Calculated properties

Within r2SCAN, for the best-conducting or the mean polarisation, LiRuO2 (Pnnm) is found to have an energy of the lowest plasmon for the best-conducting or the mean polarisation of 9.92 eV.
SrTaH3 (Pm-3m) was studied in GGA-PBE, where its formation energy equals 0.03 eV per atom.
Within at 0 K, r2SCAN+rVV10, TlSbP2Se6 (Pc) is found to have a largest clamped Pockels coefficient r of 8.84 pm/V, a clamped n³r in the best direction of 239.4 pm/V and a largest clamped n³r over the permittivity along the field of 10.04 pm/V.
Pt2Si (I4/mmm) was studied in r²SCAN, where its share of sunlight that a flat surface absorbs equals 33 %, its plasmonic quality −ε1/ε2 at 633 nm equals 0.36, its reflectance at 633 nm equals 64 %, its transmittance of daylight through a film 10 nm thick equals 27 %, its contrast of the reflectance between polarisations at 633 nm equals 21 points and its ratio of the second-greatest to the greatest of the three principal plasma energies equals 0.66.
Within r2SCAN+D4, Cd2SCl2 (P-3m1) is found to have a net magnetic moment of 0.00 μB per atom.
KCa2YO4 (Cmmm) (gap: G0W0) was studied in the Bethe-Salpeter equation (on r2SCAN's bands), where its binding energy of the lowest singlet exciton by the Bethe-Salpeter equation equals 0.571 eV and its height of the lowest singlet exciton above the lowest triplet equals 61.2 meV.
Within r²SCAN, CsYS2 (P63/mmc) is found to have a formation energy of -2.15 eV per atom.
Li2PtH6 (Fm-3m) was studied in r²SCAN, where its formation energy equals -0.42 eV per atom.
PbLaTe (P4/nmm) was studied in GGA-PBE, where its formation energy equals -1.02 eV per atom.
Within r2SCAN, of the electrons alone, at long wavelengths, CaPbCu2Te3 (Pnma) is found to have a birefringence of 0.384 and a refractive index of 3.465.
Within r2SCAN+rVV10, Rb2ZnTe3 (C2/m) is found to have a volume of 38.1 Å³ per atom.
Within Boltzmann equation in r2SCAN+rVV10, CaAl2As2 (P63/mmc) (temperature: 300, grain: 50) is found to have a mean lattice thermal conductivity at 300 K by the Boltzmann equation in r2SCAN of 12.24 W/(m K), a lattice thermal conductivity in its worst direction at 300 K by the Boltzmann equation in r2SCAN of 9.86 W/(m K), a ratio of the best direction's lattice thermal conductivity to the worst's at 300 K by the Boltzmann equation in r2SCAN of 1.36, a mean width of the phonons, as a share of their frequency, at 300 K by the Boltzmann equation in r2SCAN of 0.7 %, a share of the lattice thermal conductivity that is tunnelling between modes at 300 K by the Boltzmann equation in r2SCAN of 1 % and a lattice thermal conductivity in r2SCAN with dispersion forces at 300 K in grains of 50 nm of 6.0 W/(m K).